Calculated properties

Mg₂Ir₅PtB₂ [P4/mbm] by DFT-r2SCAN → electric field gradient (EFG) V_zz at platinum nuclei 15.3 ×10²¹ V/m², EFG asymmetry parameter η at the Pt site 0.00
Y₃HgCd₃Ga₂ [P6̄2m] by DFT-r2SCAN → electric field gradient (EFG) V_zz at mercury nuclei -4.42 ×10²¹ V/m², EFG asymmetry parameter η at the Hg site 0.00, Hg NQCC (absolute value) 41.4 MHz, highest nuclear quadrupole resonance frequency of mercury 20.7 MHz
ZrTi2AuN [P4/mmm] by DFT-r2SCAN → electric field gradient (EFG) V_zz at gold nuclei 3.18 ×10²¹ V/m², EFG asymmetry parameter η at the Au site 0.00, Au NQCC (absolute value) 42.0 MHz, highest nuclear quadrupole resonance frequency of gold 21.0 MHz
CsAuTl [P2₁/c] by DFT-r2SCAN → electric field gradient (EFG) V_zz at gold nuclei -17.2 ×10²¹ V/m², EFG asymmetry parameter η at the Au site 0.86
AcSbS [P4/nmm] by r2SCAN+rVV10 → electric field gradient (EFG) V_zz at actinium nuclei -0.70 ×10²¹ V/m², EFG asymmetry parameter η at the Ac site 0.00
Ca₅AuSi₂ [I4/mcm] by DFT-r2SCAN → electric field gradient (EFG) V_zz at gold nuclei -7.28 ×10²¹ V/m², EFG asymmetry parameter η at the Au site 0.00, Au NQCC (absolute value) 96.3 MHz, highest nuclear quadrupole resonance frequency of gold 48.2 MHz
La5AuZn4 [P4/mmm] by DFT-r2SCAN → electric field gradient (EFG) V_zz at gold nuclei -5.94 ×10²¹ V/m², EFG asymmetry parameter η at the Au site 0.00, Au NQCC (absolute value) 78.5 MHz, highest nuclear quadrupole resonance frequency of gold 39.3 MHz
MgIr₂O₆ [P4₂/mnm] by DFT-r2SCAN → electric field gradient (EFG) V_zz at iridium nuclei -18.9 ×10²¹ V/m², EFG asymmetry parameter η at the Ir site 0.92
SrAu₂In₅ [Immm] by DFT-r2SCAN → electric field gradient (EFG) V_zz at gold nuclei -7.78 ×10²¹ V/m², EFG asymmetry parameter η at the Au site 0.73
Ti₆AuZn₅ [Cmmm] by DFT-r2SCAN → electric field gradient (EFG) V_zz at gold nuclei -18.8 ×10²¹ V/m², EFG asymmetry parameter η at the Au site 0.25, Au NQCC (absolute value) 249 MHz, highest nuclear quadrupole resonance frequency of gold 126 MHz
Ba2Pt6ZnB [R-3m] by DFT-r2SCAN → electric field gradient (EFG) V_zz at boron nuclei 0.05 ×10²¹ V/m²
Sr₂RhIr [Cm] by r2SCAN+rVV10 → electric field gradient (EFG) V_zz at iridium nuclei 15.1 ×10²¹ V/m², EFG asymmetry parameter η at the Ir site 0.36, Ir NQCC (absolute value) 299 MHz, highest nuclear quadrupole resonance frequency of iridium 153 MHz